Calculated properties

crystal; symmetry; case; theory; remark; result
Rh₃Bi₂S₂ (rhodium bismuth sulfide); C2/m, No. 12; -; r²SCAN+rVV10; -; "signed spin polarisation of the current (majority +, minority −) 0.00 %; rms Fermi velocity 3.93 10⁵ m/s; smallest principal value of the plasma frequency tensor 1.84 eV; ρ × λ 34.5 10⁻¹⁶ Ω m²; product of bulk resistivity and mean free path along the most favourable axis 24.9 10⁻¹⁶ Ω m²; ρλ figure of merit along the least favorable axis 62.4 10⁻¹⁶ Ω m²"
Mn₃In₂Cl₈ (manganese indium chloride); C2/m, No. 12; -; r2SCAN; -; magnetic moment 0.00 Bohr magnetons per atom
intermetallic Ti₃Al; P6₃/mmc, No. 194; -; PBEsol; -; "logarithmic average phonon frequency ω_log 21.9 meV; λep⟨(ħω)²⟩ 124 meV²"
Ca3In2O6; Pmc21; -; r2SCAN; -; theoretical EP at the smallest direct gap 0.27 eV
Ra3Si6O9N4; P3; -; r2SCAN; -; bulk elastic modulus 94 GPa
Dy₂GeBr₂; P-3m1, No. 164; -; HSE06; 4f levels left out; "theoretical minimum direct band gap 0.88 eV; theoretical electronic band gap Eg with SOC included 0.37 eV"
BeGeP₂; I-42d, No. 122; -; strained cells' levels (r²SCAN, without spin-orbit coupling); -; electron DP constant 1.9 eV
BaRhPb; C2/m; (001) surface; r²SCAN+rVV10; -; surface energy 0.58 J/m2
bcc Cr; -; NSP calculation; r2SCAN; -; ΔHf 0.26 eV per atom
Na₂O (sodium oxide); Fm-3m, No. 225; -; r2SCAN; -; "κL along a at 300 K (BTE, r2SCAN) 9.96 W m-1 K-1; κph(300 K) parallel to b from the Peierls–Boltzmann equation at the r²SCAN level 9.96 W m-1 K-1; phonon thermal conductivity along the c axis at 300 K from r2SCAN Boltzmann transport calculations 9.96 W m-1 K-1; phonon mean-free-path at a normalised accumulated thermal conductivity of 0.5 at 300 K (Peierls–Boltzmann equation, r²SCAN) 18.1 nm; isotopically pure average lattice thermal conductivity at 300 K (r2SCAN, BTE) 9.97 W m-1 K-1; τ_4ph⁻¹/τ_tot⁻¹ for heat-carrying modes (r2SCAN-BTE, T = 300 K) 12.0 %"
Ir5Sn7; I4mm; -; r2SCAN; -; "width of the spectral range with hyperbolic behavior 0.00 eV; CIELAB chroma C*ab 2; CIELAB L* 74; a* -1; b* color value (+ yellow, − blue) 2; minimum plasma energy over polarizations 2.20 eV"
intermetallic Gd₃Tl₇; Cmmm, No. 65; -; r2SCAN; -; volume per atom 27.1 Å³ per atom
Ti₄C₃N; R-3m, No. 166; -; r2SCAN; -; "signed spin polarisation of the current (majority +, minority −) 0.00 %; smallest principal value of the plasma frequency tensor 3.55 eV; highest Drude plasma frequency along any direction 4.88 eV; ρ × λ 17.0 10⁻¹⁶ Ω m²; product of bulk resistivity and mean free path along the most favourable axis 14.4 10⁻¹⁶ Ω m²; ρλ figure of merit along the least favorable axis 26.8 10⁻¹⁶ Ω m²"
intermetallic BaZnBi₂; I4/mmm, No. 139; -; r²SCAN+rVV10; -; "shear modulus 23 GPa; Young's modulus E 57 GPa"
MgZnTeSe; P3m1, No. 156; temperature: 900, bands: hse06, carriers: electrons, doping: 19; AMSET without the carriers' screening of phonons (r²SCAN's bands fitted to HSE06's, with spin-orbit coupling); -; "thermoelectric power from AMSET for 10¹⁹ electrons/cm³ at 900 K -229 μV K⁻¹; AMSET power factor at 900 K and optimal electron doping 6.1 μW/(cm K²); maximum n-type power factor along the best axis at 900 K (AMSET) 6.4 μW/(cm K²); thermoelectric power factor (PF) anisotropy ratio, best/worst axis, with electron doping optimised for the best axis (AMSET, T = 900 K) 1.1; maximum figure of merit zT under electron doping at 900 K using an assumed lattice thermal conductivity 0.35"
CuAl3Sb2Te2; P-4m2; temperature: 300, grain: 20, mass of: Sb, mass: 74.9; Boltzmann equation in the hybrid HSE06, with Sb's mass set to 74.9; -; "wave-like tunneling fraction of κL at 300 K from the HSE06 Boltzmann transport equation with one element's atomic mass altered 0.47 %; relative contribution of four-phonon processes to the scattering of heat-carrying modes at 300 K, from the HSE06 Boltzmann transport equation with the atomic mass of one element modified 16.4 %; Λ50% of κL accumulation (300 K, BTE, HSE06, one element's mass changed) 118.8 nm; κL along a at 300 K (HSE06 BTE, one element's mass changed) 14.01 W m-1 K-1; BTE-calculated LTC along the b axis at 300 K using the HSE06 hybrid functional with one element assigned a different mass 14.01 W m-1 K-1; κph parallel to c at 300 K from the Peierls–Boltzmann equation at the HSE06 level, with one element assigned a different mass 6.97 W m-1 K-1"